DFT results

DFT (PBEsol) gives RbTe in Pbam a volume of 37.8 Å³/atom.
DFT-LDA gives the indium fluoride InF in P4/nmm a volume of 17.3 Å³/atom.
DFT (PBEsol) predicts that La2InCd in P4/mmm has a volume of 29.2 Å³/atom.
DFT (PBEsol) predicts that Ba2Mg2As2O in P63/mmc has a volume of 24.3 Å³/atom.
rVV10 predicts that ZrSn2S5Se in P3m1 has a volume of 24.0 Å³/atom.
MACE-MPA-0+D3(BJ) (machine-learned potential) gives ordered YHf0.5Zr0.5NO2 in C2 a volume of 13.2 Å³/atom.
HSE03 gives Pt2Cd3 intermetallic in P-3m1 a volume of 20.0 Å³/atom.
vdW-DF gives ZrSSe in P3m1 ((0001) plane strained biaxially by +3%) a volume of 27.8 Å³/atom.